Calculated properties

At the r2SCAN level, Sr₂MgUO₆ (#14) shows a κL along a at room temperature (BTE, r2SCAN) of 3.36 W/mK, a component of the lattice thermal conductivity tensor along b at room temperature (DFT-r2SCAN, BTE) of 3.20 W/mK, a lattice thermal conductivity along the c axis at room temperature (BTE, r2SCAN) of 3.44 W/mK, a mean free path above which phonons carry half of the heat at room temperature (Boltzmann transport, r²SCAN) of 24.9 nm, an average lattice thermal conductivity κL at room temperature without isotope scattering (Boltzmann transport equation, r2SCAN) of 3.40 W/mK and a r2SCAN BTE 4ph share of heat-carrying phonon scattering at room temperature of 6.9 %.